compound & symmetry & theory & result \\
\hline
Li2PbMnS4 & I-42m & r²SCAN & net magnetization 0.38 μB per atom \\
post-aragonite CaCO3 & - & HSE06 & calculated E_g^dir 6.47 eV \\